Simulation summary

## OH-terminated amorphous SiO<sub>2</sub> (4.1 OH nm⁻²), iodoethane adsorbed, 1.45 nm² periodic slab, gas held at 10 Pa
transition-state theory on optB88-vdW//r2SCAN+rVV10 results
remark: not checked against measurements; one patch of a glass that a learned potential made; the slab has a lower form
log10 of the equilibrium fractional coverage by the intact molecule, ignoring reactions (250 °C): -4.1

## non-crystalline Si<sub>3</sub>N<sub>4</sub> with 4.3 surface NH<sub>2</sub> and 4.3 surface NH per square nanometer, tricarbonyl(2,3-dimethylbutadiene)ruthenium adsorbed on a full inhibitor layer of acetic acid (bound by AcOH + NH2* → C2H3O2* + NH3; 4.3 per nm²), less one molecule per cell,, 1.16 nm² periodic slab, gas held at 10 Pa
transition-state theory on optB88-vdW//r2SCAN+rVV10 results
remark: not checked against measurements; one patch of a glass that a learned potential made; the slab has a lower form; with estimated vibrations
log10 of the equilibrium fractional coverage by the intact molecule, ignoring reactions (250 °C): -6.2

## clean (0001) facet of Ru, (cyclopentadienyl)tris(dimethylamido)hafnium adsorbed on a full inhibitor layer of ethanol (bound by EtOH → C2H5O* + ½ H2; 5.7 per nm²), less one molecule per cell,, 1.57 nm² periodic slab, gas held at 10 Pa
transition-state theory on rev-vdW-DF2//r2SCAN+rVV10 results
remark: not checked against measurements; with estimated vibrations
log10 of the equilibrium fractional coverage by the intact molecule, ignoring reactions (250 °C): -10.4

## clean (110) facet of W, tetrakis(dimethylamido)hafnium adsorbed on a full inhibitor layer of trimethylamine (bound by NMe3 → C3H8N* + ½ H2; 3.4 per nm²), less one molecule per cell,, 1.48 nm² periodic slab, gas held at 10 Pa
transition-state theory on r2SCAN+rVV10 results
remark: not checked against measurements; with estimated vibrations
log10 of the equilibrium fractional coverage by the intact molecule, ignoring reactions (250 °C): -7.4

## OH-terminated amorphous Al<sub>2</sub>O<sub>3</sub> (7.2 OH nm⁻²), MoCl5 adsorbed on a full inhibitor layer of phenol (bound by phenol + OH* → C6H5O* + H2O; 3.6 per nm²), 1.11 nm² periodic slab, gas held at 10 Pa
transition-state theory on r2SCAN+rVV10 results
remark: not checked against measurements; one patch of a glass that a learned potential made; the slab has a lower form; with estimated vibrations
log10 of the equilibrium fractional coverage by the intact molecule, ignoring reactions (400 °C): -8.4